Computed values

With DFT (r2SCAN), we obtain for FePdPt2 in I4/mmm a density of states within about 0.2 eV of the Fermi energy of 0.682 states/eV per atom, an average vF of 3.900 10⁵ m/s, a spin polarization near EF of -16.62 % and a largest atomic spin magnetic moment of 3.414 Bohr magnetons. With DFT-PBEsol, we obtain for CsRbS12W4 in #216 a volume of 26.9 Å^3/atom. Calculations on Zr2Ni8AgGa in R3m (-3% biaxial strain in the (0001) plane, other dimensions held) with DFT-PBE yield a density of states within about 0.4 eV of the Fermi energy of 0.718 states/eV per atom, a strain energy Es of 32.90 meV per atom and an average in-plane stress (σxx + σyy)/2 (tensile > 0) of -14.13 GPa. Calculations on GaN7Sc6 in #166 with PET-OMAD-S (machine-learned potential) yield a volume of 10.9 Å^3/atom. Calculations on GeO6Si2 in #5 (+3.6% equibiaxial strain in (010)) with PET-OMAD-S (machine-learned potential) yield a strain energy Es of 10.11 meV per atom and an average in-plane stress (σxx + σyy)/2 (tensile > 0) of 3.281 GPa. Calculations on FeMnPd6 in #123 with MACE-MPA-0 (machine-learned potential) yield a heat of formation of -0.17 eV/atom. With revPBE, we obtain for O8PbSn3 in #65 a minimum optical phonon frequency ω_min at the Γ point (imaginary modes negative) of 12.56 cm⁻¹. With DFT-PBEsol, we obtain for Ge2NiZnZr2 in #71 (-0.8% equibiaxial strain in (010)) a largest Ni–ligand distance in the first coordination shell of 2.979 Å and an out-of-plane strain normal to (010) of 0.618 %. With DFT-PBEsol, we obtain for Ag4Fe3Pd3Pt2 in #10 (at the lattice parameters of Fe3Pt2Pd3Ni4) a magnetic moment of 0.89 μ_B/atom. Calculations on CN2Nb2Ta in #71 with PET-OMAD-S (machine-learned potential) yield a minimum optical phonon frequency ω_min at the Γ point (imaginary modes negative) of 95.02 cm⁻¹. Calculations on carborundum in #156 (uniaxially strained by +3% along [0001]) with GFN1-xTB (tight binding) yield a calculated lowest direct band-gap energy E_dir of 2.894 eV. Measurements on unstrained SiC (cubic, F-43m) find a smallest direct gap of 6.0 eV (300 K). With DFT-PBEsol, we obtain for Rb2TeCl3Br3 in R3m (on the lattice of K2TeCl3Br3) an average nearest-neighbor distance ⟨dNN⟩ of 2.831 Å and a mean distance d_avg of the 12 nearest atoms from the Rb site of 3.661 Å. Calculations on HfMoO5 in #5 (P = 8 GPa) with DFT-PBEsol yield a calculated lowest direct band-gap energy E_dir of 2.051 eV. With r2SCAN+rVV10, we obtain for Ti3C2Si in P63/mmc (+3% biaxial strain in the (0001) plane) a density of states within about 0.4 eV of the Fermi energy of 0.315 states/eV per atom. Calculations on a sheet of WReS3Se (-3% uniaxial strain in its plane, at right angles to a shortest lattice vector) with DFT-PBE yield a density of states within about 0.2 eV of the Fermi energy of 0.607 states/eV per atom, a strain energy Es of 8.054 meV per atom and a 2D uniaxial stress σ (positive in tension) of -2.203 N/m. Calculations on C2GdMo in #62 with PBE+U yield a magnetic moment of 0.00 μ_B/atom.